Co3Al2B2 (space group Cmmm, no. 65), (100) surface plane, film 7.3 angstroms in thickness; DFT (PBEsol) (remark: doubtful: the cell's symmetry or starting geometry may have kept it from a lower structure); distance between the film's outermost nuclei: 5.928 Å